Calculated properties

DFT-r2SCAN run on o-MAX TiMo2AlC2 finished: resistivity at 300 K (a) = 44 μΩ cm, resistivity at 300 K (c) = 100 μΩ cm
DFT-r2SCAN run on Mg-Ag-Al compound MgAg4Al (Amm2) finished: resistivity at 300 K (a) = 6.4 μΩ cm, resistivity at 300 K (b) = 5.2 μΩ cm, resistivity at 300 K (c) = 6.8 μΩ cm
DFT-PBEsol run on Nd-Co-In compound NdCo2In (Pmma) finished: resistivity at 300 K (a) = 44 μΩ cm, resistivity at 300 K (b) = 42 μΩ cm, resistivity at 300 K (c) = 59 μΩ cm
PBEsol + SOC run on PtSnSi (platinum tin silicide) (R-3m) finished: resistivity at 300 K (a) = 15 μΩ cm, resistivity at 300 K (c) = 37 μΩ cm